Simulation summary

| Formula | Symmetry | Functional | Remark | Result |
|---|---|---|---|---|
| tin(IV) oxide (SnO<sub>2</sub>) | P4<sub>2</sub>/nmc, tetragonal | DFT-PBE | doubtful: the cell is unstable against strain in DFT | second-order elastic constant C<sub>11</sub> 237.2 GPa; second-order elastic constant C<sub>12</sub> 217.5 GPa; second-order elastic constant C<sub>13</sub> 71.72 GPa; second-order elastic constant C<sub>33</sub> 191.2 GPa; second-order elastic constant C<sub>44</sub> -4.53 GPa |
| AgCu<sub>2</sub>Sn | F-43m, cubic | DFT-r2SCAN | - | formation enthalpy 0.17 eV per atom |